Calculated properties

Formula & Space group & Case & Method & Remark & Result \\
\hline
bare m-ZrO2(-111) surface & - & ordered monolayer of the thiol C11H24OS (R-SH → RS* + H*, R = 11-hydroxyundecyl, H* on a surface anion), 4.51 molecules per nm², 2 per cell & rev-vdW-DF2 & protons moved, so the layer isn't quite the equation's product & count of tail torsion angles in the gauche state 0 per cell; number of adsorbate–surface bonds averaged over the molecules 1 per molecule; average length of the bonds between the molecule's sulfur and surface zirconium 2.78 Å \\
Ru(10-10) with a terrace Cl coverage of 1.1 nm⁻² & - & etch step *RuO + *Cl → RuOCl(g) (the Ru is an adatom, and takes Cl from the terrace), 0.92 nm² cell & r2SCAN+rVV10 & not checked against measurements; r2SCAN+rVV10's magnetism here may be an artefact; the open-shell product is less sure & overall reaction energy to the desorbed products 6.49 eV; product desorption energy 6.54 eV; ΔE_des of the volatile product from its most stable adsorbed configuration located 6.92 eV \\
polar orthorhombic (Pca21) HfO2 with Mg on 3.12% of the cation sites and Mo on 3.12% of the cation sites & - & stress-free, one quasi-random Hf30MgMoO64 cell, uniform polarization reversal through the tetragonal structure & r2SCAN+rVV10 & - & transition-state volume per cation 33.20 Å^3; calculated E_gap (at the transition state) 2.48 eV \\
beta-gallium(III) oxide & C2/m & W at the Ga position, octahedral Ga site, charge +2, 1 unpaired electron, no free-carrier scattering, averaged over directions & r2SCAN + T-matrix and Boltzmann transport & this method missed its lab check on dopants that give free carriers; the defect's scattering is probably a little low; leaves out scattering by the defect's spin or reorientation & concentration of defects at which the phonon thermal conductivity at 300 K falls by 10% 3e+19 cm^-3; concentration of defects at which the phonon thermal conductivity at 300 K falls by 50% 5.4e+20 cm^-3 \\
cubic gallium phosphide & - & Ga antisite on the P site, charge -1, spin 1/2, about Cs symmetry, nucleus: Ga with 3 P at 2.35 to 2.37 Å and 1 Ga at 2.52 Å, 2.52 Å from the atom with the most spin & r2SCAN on HSE06 geometries & - & N↑ − N↓ in the atom's Voronoi cell 0.240 electrons \\
clean monoclinic HfO2(-111) & - & reaction CCTBA → CO* + C11H10Co2O5* (dissociative adsorption), 1.31 nm² cell & rev-vdW-DF2//r2SCAN+rVV10 & r2SCAN+rVV10 missed its lab check on barriers; a higher saddle may lie on the way; a lower path may exist; a more strongly bound state lies off this path & Ea from the adsorbed state 2.57 eV; maximum uphill energy along the reaction pathway, from any state to any later one 2.57 eV \\
amorphous 3:1:2 indium-gallium-zinc oxide & - & Zn atom (with a share of the trapped electrons; neighbours O at 1.92, 2.08 and 2.21 Å; nearest metal Ga at 2.47 Å; 2.64 Å from the defect) at interstitial H (charge -1; as a hydroxyl; nearest metals Ga at 2.3 Å, Zn at 2.6 Å, In at 2.7 Å, Ga at 2.8 Å and In at 2.8 Å) & r2SCAN & not checked against measurements; a learned potential made the glass; it may ionize in a larger cell; metals trap two of the electrons, and in HSE06 such forms are almost never as stable as charge +1; without the cell's charged background, about 0.2 eV higher per unit of positive charge; with the core hole its sign may differ & initial-state zinc 1s core-electron binding energy minus its mean value in the film without defects 0.53 eV; Zn 1s binding energy shift in the initial-state approximation, relative to the same atom without the defect 0.38 eV \\
α-cristobalite SiO2(101) surface with 4.9 single silanol groups/nm² & - & reaction Al-O-H* + SiMe3(NMe2) → Al-O-SiMe3* + HNMe2 (next cycle's ligand exchange; following O-H* + AlMe3 → O-AlMe2* + CH4 and then O-AlMe2* + H2O → O-AlMe(OH)* + CH4 and then O-AlMe(OH)* + H2O → O-Al(OH)2* + CH4; the grafted Al is bonded to one O and one OH of the surface), 1.63 nm² cell & r2SCAN+rVV10 & not checked against measurements; the starting surface has a lower form & ΔE_rxn (separated reactants → separated products) -0.87 eV; energy of the separated products relative to the separated reactants for the best site identified -0.99 eV; ΔE (separated reactants → adsorbed products, before desorption) -1.10 eV; desorption energy of the gas-phase product 0.23 eV \\